First-principles data

compound, symmetry, case, method, result
V2Ru, P4/mmm, -, optB86b-vdW, electronic density of states near the Fermi level (within about 0.2 eV) 0.911 states/eV per atom
MgAu₂Al, #123, -, DFT-HSE06, electronic density of states near the Fermi level (within about 0.2 eV) 0.227 states/eV per atom; average Fermi velocity 12.07 10⁵ m/s
W₄Nb₃Mo, #8, +1.5% biaxial strain in the (001) plane, rev-vdW-DF2, electronic density of states near the Fermi level (within about 0.2 eV) 0.497 states/eV per atom
ZrTaFe2, P4/mmm, -, DFT (LDA), electronic density of states near the Fermi level (within about 0.2 eV) 0.829 states/eV per atom; average Fermi velocity 2.917 10⁵ m/s; spin polarisation in the vicinity of the Fermi level 57.22 %; largest on-site spin moment 0.640 Bohr magnetons
Sn₃S₅Se, #156, on the lattice of V3S5Se, r2SCAN+rVV10, electronic density of states near the Fermi level (within about 0.2 eV) 0.279 states/eV per atom
Sc₂NbZn, #123, -, r2SCAN+rVV10, electronic density of states near the Fermi level (within about 0.2 eV) 0.768 states/eV per atom; average Fermi velocity 3.339 10⁵ m/s
Pd₅InGe, #123, -, vdW-DF3-opt2, electronic density of states near the Fermi level (within about 0.2 eV) 0.315 states/eV per atom
SnPb₃C₂Ge₂, #25, -, r2SCAN+SOC, electronic density of states near the Fermi level (within about 0.2 eV) 0.238 states/eV per atom